monoclinic Ni₅FeB₄ (C2/m, no. 12)
functional: PBEsol
mass density: 7.752 g cm⁻³
mean nearest-neighbour distance: 1.977 Å
lattice parameter a: 5.378 Å
lattice constant b: 6.184 Å
cell parameter along the c axis: 5.372 Å
β (conventional cell): 109.7 °

β-arsenic(III) telluride (R3̄m, no. 166)
functional: rVV10
calculated highest occupied to lowest unoccupied eigenvalue gap: 0.090 eV

cubic Pt₃Ir(311) surface (Pm3̄m, no. 221), film thickness 11.7 Å
functional: PBEsol
workfunction: 5.57 eV

Hf6GaBi2 (P-62m), neutral Hf vacancy (12-fold site), 27-atom cell, from the pure elements
functional: HSE06
remark: doubtful: it includes the strain energy of another functional's geometry
ΔE_f: 2.28 eV

monoclinic Al₂In₅Sb₇ (Cm, no. 8), In-site Cd (Cd_In) (site 1 of 5), sublattice concentration 1/15
functional: LDA
remark: doubtful: it includes the strain energy of another functional's geometry
substitution energy: 0.51 eV

cubic BiRu₂Sc (Fm3̄m, no. 225)
functional: LDA
DOS near E_F (about ±0.2 eV): 0.170 states/eV per atom

trigonal Au₂NiSb₆ (P3̄1m, no. 162)
functional: HSE06
DOS near E_F (about ±0.4 eV): 0.359 states/eV per atom

CuRuO₄, (010)-cut slab, t_film ≈ 9 Å, surface ∥ parent {100}_tet
functional: SCAN+rVV10
calculated energy band gap: 0.00 eV

Nb₃Ti₇, (100)-cut slab, ~13 Å thick, indexed on the ordered crystal's axes, outermost Ti replaced by Mn
functional: PBEsol
magnetic moment per atom: 0.03 μB/atom

tetragonal ZnSr₂Ba(110) surface (P4/mmm, no. 123), film thickness 8.4 Å
functional: r²SCAN+SOC
workfunction: 2.47 eV

ZrSnSe4 (Cmc21), sheet, 2 layers
functional: r²SCAN+D3(BJ)
conduction-band effective mass: 0.56 m_e

triclinic Co₂Gd₂BC₃ (P1, no. 1)
functional: PBEsol
average volume per atom: 12.2 A^3/atom

thortveitite-type scandium pyrogermanate, Ge-site vanadium, 12.5% V doping
functional: HSE06
calculated widest DOS gap near the Fermi level E_F: 2.966 eV
calculated highest occupied to lowest unoccupied eigenvalue gap: 2.966 eV
net spin magnetic moment per cell: 1 μB
largest local spin magnetic moment μ_spin: 0.789 μB

beta-gallia (C2/m, no. 12), Ga-site Ta (Ta_Ga) (4-fold site), sublattice concentration 1/16
functional: r2SCAN
remark: doubtful: the moment doesn't fit the electron count, so bands are partly filled on this k-mesh
calculated widest DOS gap near the Fermi level E_F: 2.786 eV
calculated highest occupied to lowest unoccupied eigenvalue gap: 0.000 eV
experiment: undoped Ga2O3 (C2/m): band gap = 4.7 eV (approximate value)

Ir4Ga3Al (P4/mmm), neutral Al-on-Ga antisite (site 2 of 2), 32-atom cell
functional: vdW-DF-cx
DOS near E_F (about ±0.4 eV): 0.312 states/eV per atom

monoclinic Ag₇Au₃(100) surface (C2/m, no. 12), film thickness 7.9 Å
functional: HSE12s
workfunction: 4.11 eV

CdTlSb, (010)-cut slab, about 10 Å thick, with indium in place of the outermost thallium
functional: r2SCAN
E_vac − E_CBM: 3.91 eV

rhombohedral MoY₃O₆ (R3̄, no. 148), Y-site Ti (Ti_Y), 16.7% Ti doping
functional: PBEsol+DMFT
largest local d moment surviving at long times in the paramagnet: 2.753 μB
max. d-shell μ_inst: 2.922 μB

Pd2Au8InSn (P-1)
functional: PET-OMat-S (machine-learned potential)
polycrystalline shear modulus in the Voigt-Reuss-Hill approximation: 18.07 GPa
aggregate Young's modulus Y (VRH): 51.64 GPa
maximum zone-centre vibrational frequency of the computational cell: 136.0 cm⁻¹
E_mix (ref. PdAu₄In and PdAu₄Sn, both C2/m): 0.181 meV/atom
Poisson's ratio (Hill): 0.429
polycrystalline longitudinal sound velocity: 3.077 km s⁻¹

Sc2CoAl3 (P63/mmc)
functional: PBEsol
calculated energy band gap: 0.00 eV

NiPtO₂, (112̄0)-cut slab, ~7 Å thick, indexed on the ordered crystal's axes, outermost Ni replaced by Hg
functional: r2SCAN
DOS near E_F (about ±0.2 eV): 0.340 states/eV per atom

tetragonal Al₃La₄O₁₀ (I4/mmm, no. 139)
functional: r2SCAN
lattice parameter a: 3.778 Å
cell parameter along the c axis: 27.77 Å

orthorhombic Li₄TeSeO₈ (P222₁, no. 17)
functional: LDA
remark: doubtful: it includes the strain energy of another functional's geometry
ΔE_f: -1.71 eV per atom

cryolite (trisodium hexafluoroaluminate), Al-site Pb (Pb_Al), sublattice concentration 1/4
functional: HSE06
remark: doubtful: two programs disagree under PBEsol
substitution energy: 8.17 eV

IrB3 (P63/mmc), Al substituting for B (6-fold site), 1 in 54
functional: HSE12
DOS near E_F (about ±0.4 eV): 0.287 states/eV per atom

monoclinic SrHOI (C2/m, no. 12), neutral H vacancy defect (Vac_H), calculated in a cell of 32 atoms
functional: PBEsol
average outward relaxation of the first-neighbor shell around the defect: 0.624 Å
largest displacement of a host atom: 0.731 Å

NpOSe (P4/nmm), neutral Se vacancy, 24-atom cell
functional: r2SCAN
remark: doubtful
DOS near E_F (about ±0.4 eV): 0.514 states/eV per atom
spin polarization near the Fermi level: 99.60 %

tetragonal ZnAg₂Pd₂ (I4/mmm, no. 139)
functional: r2SCAN
DOS near E_F (about ±0.4 eV): 0.242 states/eV per atom
polycrystalline shear modulus in the Voigt-Reuss-Hill approximation: 43.48 GPa
aggregate Young's modulus Y (VRH): 117.6 GPa
Poisson's ratio (Hill): 0.353
polycrystalline longitudinal sound velocity: 4.241 km s⁻¹
transverse acoustic velocity v_T in polycrystalline form: 2.023 km s⁻¹

tetragonal Ni₃PtFe₄ (P4/mmm, no. 123)
functional: PBEsol+DMFT
largest local d moment surviving at long times in the paramagnet: 2.354 μB
max. d-shell μ_inst: 2.658 μB

triclinic HgAgF₆ (P1̄, no. 2), neutral Hg vacancy defect (Vac_Hg), calculated in a cell of 32 atoms
functional: HSE06
DOS near E_F (about ±0.4 eV): 0.136 states/eV per atom

In6Al3GaP2As8 (C2)
functional: PBEsol
average volume per atom: 25.4 A^3/atom

cubic MoNaF₆(001) surface (Fm3̄m, no. 225), film thickness 8.3 Å
functional: HSE06
largest local spin magnetic moment μ_spin: 0.853 μB